Calculated properties

rev-vdW-DF2//r2SCAN+rVV10 predicts that the etch step (*O)2GeF2 + HF(g) → (*O)GeF3 + *OH (HF breaking the Ge-O back bond; once the site has reacted with 1 HF; Ge in place of the reacting Si atom) on α-cristobalite SiO2(101) with 4.9 single silanols per nm² (1.63 nm² cell) (remark: r2SCAN+rVV10 missed its lab check on barriers) has an activation barrier (from the adsorbed state) of 0.85 eV, a transition-state energy (relative to the separated reactants) of 0.22 eV and a reverse barrier of 0.50 eV.
ωB97M-V//r2SCAN+rVV10 with a CCSD(T) cluster correction gives the reaction SiH4(g) + H* → SiH3* + H2(g) (exchange with a surface group; the molecule's Si atom gives one of its own H atoms to the leaving group, and takes the surface's) at a surface Si atom on Si(001)-(2×1):H with a single Ge atom directly beneath the reaction site (cell cross-section 2.36 nm² parallel to the surface) (remark: not checked against measurements; a lower path may exist) an activation barrier (from the adsorbed state) of 2.63 eV, a transition-state energy (relative to the separated reactants) of 2.36 eV, a reverse barrier (from the adsorbed products) of 2.54 eV and an overall barrier (largest rise from any state to a later one, desorption included) of 2.63 eV.
r2SCAN+rVV10 gives the reaction BCl3(g) → BCl2* + Cl* (dissociative adsorption; BCl2 goes to the Si rest atom and Cl to the Si adatom) at an adatom and the nearest rest atom (bare Si and bare Si) on clean Si(111)-2×2 with adatoms (calculated in a cell of 1.54 square nanometers) (remark: this method missed its lab check on barriers) an activation barrier (from the adsorbed state) of 0.22 eV, a transition-state energy (relative to the separated reactants) of -1.17 eV and a reverse barrier of 0.95 eV.
rev-vdW-DF2//r2SCAN+rVV10 gives the reaction O-H* + RuO4 → O* and (RuO4·H)* on amorphous MoO3 surface bearing 4.1 OH groups per square nanometer, a model of the native oxide on Mo metal (cell footprint 1.46 nm²) (remark: r2SCAN+rVV10 missed its lab check on barriers; a lower path may exist; one patch of a glass that a learned potential made) an activation barrier (from the adsorbed state) of 1.12 eV and a transition-state energy (relative to the separated reactants) of 0.77 eV.
ωB97M-V//r2SCAN+rVV10 gives the reaction CoCp(CO)2 → CoC7H5O2* (in which the surface's Si-N bond parts; CoCp(CO)2 = dicarbonyl(cyclopentadienyl)cobalt) on a-Si3N4 with 4.3 NH2/nm² and 4.3 NH/nm² (cell footprint 1.16 nm²) (remark: r2SCAN+rVV10 missed its lab check on barriers; its edge-sharing tetrahedra may be unusually reactive; one patch of a glass that a learned potential made; the slab has a lower form) an activation barrier (from the adsorbed state) of 1.74 eV and a transition-state energy (relative to the separated reactants) of 0.97 eV.
r2SCAN+rVV10 predicts that the reaction 2 N (adatoms) → N2(g) (desorption of a group V dimer) at two adatoms in neighbouring hollows (bare N and bare N) on clean GaN(0001) with N adatoms, strained by +1.5% in its plane (not counting the cost of moving one adatom there from the 2×2 pattern, 1.08 nm² cell) (remark: not checked against measurements; a spin crossing wasn't calculated; its electronic state is in doubt) has an activation barrier of 2.93 eV.
rev-vdW-DF2//r2SCAN+rVV10 predicts that the reaction Ta(NtBu)(NMe2)3 → C10H26N4Ta* + H* (by C-H scission; Ta(NtBu)(NMe2)3 = (tert-butylimido)tris(dimethylamido)tantalum) on bare W(110) (1.13 nm² cell) (remark: r2SCAN+rVV10 missed its lab check on barriers) has an activation barrier (from the adsorbed state) of 0.61 eV and a transition-state energy (relative to the separated reactants) of -3.38 eV.
ωB97M-V//r2SCAN+rVV10 gives the reaction O-H* + Si(nPr)Cl3 → O-Si(nPr)Cl2* + HCl (first ligand exchange) on α-Al2O3(0001), hydroxylated, 15.3 bridging OH groups/nm² (cell cross-section 1.37 nm² parallel to the surface) (remark: r2SCAN+rVV10 missed its lab check on barriers) an activation barrier (from the adsorbed state) of 1.25 eV, a transition-state energy (relative to the separated reactants) of 0.51 eV, a reverse barrier (from an intermediate) of 1.28 eV and an overall barrier (largest rise from any state to a later one, desorption included) of 1.25 eV.